Calculations on ScCrS3 (R-3, no. 148) with r2SCAN yield a mean phonon frequency (Sc) of 210 cm-1, a mean phonon frequency (Cr) of 225 cm-1 and a mean phonon frequency (S) of 250 cm-1.